Formula; Symmetry; System; Theory; Remark; Result
ZnMg₂Te₃(010) slab; Cc, #9; -; r²SCAN+rVV10; -; "semilocal electron affinity 3.33 eV; semilocal ionisation energy 5.92 eV"
HfAsS; Immm, #71; helium at an interstitial site (Heᵢ); DFT (r2SCAN); in a cell of 12 atoms; "binding energy of one added He atom -1.88 eV; volume that one added He atom takes up 7.2 Å³"
InZn₃CuS₅; C222₁, #20; -; hybrid DFT (HSE06); -; "theoretical least direct gap 2.19 eV; theoretical band gap with spin-orbit coupling 2.19 eV"
CdIn2SiAs4; I-42m; Zn on In's site; the study of a defect (r²SCAN+rVV10, against HSE06's band edges); -; defect's formation energy in mid-gap, under the growth that favours it 0.29 eV
GaTaIr₂; P4/mmm, #123; -; DFT (r2SCAN); -; "density 17.83 g/cm³; energy above competing phases 17 meV/atom; cohesive energy 6.90 eV/atom; states at Fermi level 0.36 per eV per atom"
Bi₂OsHf₆; P6̄2m, #189; -; DFT (r2SCAN); -; energy of formation -0.30 eV per atom
Al₃CuLa(100) slab; I4mm, #107; -; DFT (r2SCAN); -; surface energy 1.36 J/m²
niobium oxytribromide; P4̄2₁m, #113; -; hybrid DFT (HSE06); -; theoretical least direct gap 2.97 eV
Sr3Mg16; P63/mmc; (0001) surface; the study of a molecule's splitting in DFT (r²SCAN, on a path from the gas that only a learned potential relaxed); on the Sr3Mg4 side of (0001); barrier to splitting gaseous H2 in r2SCAN 0 eV
Ag2InGaO4; P-3m1; (10-10) surface; the study of adsorption in HSE06+D4 (starting from r²SCAN's structures); -; adsorption energy of CO by HSE06+D4 -0.41 eV
Ti2VIn; P4/mmm; (001) surface; BEEF-vdW, on RPBE's structures; -; adsorption energy of H by BEEF-vdW -0.82 eV
BiMg₂N(0001) slab; R3̄m, #166; -; DFT (r2SCAN); on the Mg side of (0001), nearest to Mg and N; "barrier to splitting gaseous H2 in r2SCAN 0.841 eV; energy of H2's fragments side by side in r2SCAN -0.30 eV; transition-state energy for splitting H2 in r2SCAN 0.84 eV"
Ca4Nb2O9; P21/c; -; HSE06 (on a learned potential's structures, which DFT didn't relax again where its forces were small, with any size correction from that potential's own relaxations, and in HSE06's lattice); -; migration barrier for interstitial Cu along the easiest path, by HSE06 0.677 eV
Pd5AlGe; P4/mmm; (112) surface; DFT (r2SCAN); on (112), nearest to Pd; "barrier to splitting adsorbed H2S in r2SCAN 0.09 eV; transition-state energy for splitting H2S in r2SCAN -0.74 eV; energy of H2S's fragments side by side in r2SCAN -1.38 eV"
C11b niobium disilicide; -; -; DFT (r2SCAN); -; net moment 0.00 μB per atom
Sr4Ge2O; P21/m; (010) surface; RPBE; -; adsorption energy of N by RPBE -0.09 eV